Calculated properties

WTaTe4, sheet
functional: DFT (r2SCAN)
remark: doubtful: it includes the strain energy of another functional's geometry
ΔHf: -0.22 eV per atom

V2TaTiC4 [C2/m]
functional: DFT (PBEsol)
ΔHf: -0.67 eV per atom

HfPdTe4 [P2/m]
functional: DFT (PBEsol)
remark: doubtful: it includes the strain energy of another functional's geometry
ΔHf: -0.46 eV per atom

MgBa2TeO6 [Fm-3m]
functional: SevenNet-l3i5 (machine-learned potential)
ΔHf: -2.27 eV per atom

TaBiY2O7 [Imma, #74]
functional: MACE-MPA-0 (machine-learned potential)
ΔHf: -2.99 eV per atom

Ga5N4As [R3m]
functional: DFT (PBE)
ΔHf: -0.32 eV per atom

Ba2PbSnO6 [P4/mmm]
functional: DFT (PBEsol)
ΔHf: -2.06 eV per atom

hexagonal tungsten(VI) oxide [P6/mmm, #191]
functional: DFT (LDA)
ΔHf: -2.51 eV per atom
measured: WO3 (P21/c): formation enthalpy = -836.8 kJ/mol (298 K, summed from stepwise oxidation enthalpies)

VSi5C6 [P3m1]
functional: DFT (PBE)
ΔHf: -0.15 eV per atom

Cu2Au3Pd2Si3 [P2/m, #10]
functional: DFT (PBE)
remark: doubtful: it includes the strain energy of another functional's geometry
ΔHf: -0.10 eV per atom

copper gallium oxide [P3m1, #156]
functional: DFT (PBE)
ΔHf: -1.01 eV per atom

Ru2SrPbO6 [Amm2, #38]
functional: revPBE
ΔHf: -1.20 eV per atom

Pt2Co3Fe5 [P4/mmm, #123]
functional: DFT (LDA)
ΔHf: -0.01 eV per atom

NbTaC2 [C2/m, #12]
functional: DFT (LDA)
ΔHf: -0.71 eV per atom

TaSiC2 [Pmm2]
functional: rev-vdW-DF2
ΔHf: 0.43 eV per atom

TiNbS4 [P-6m2]
functional: PBE+D3(BJ)
ΔHf: -1.23 eV per atom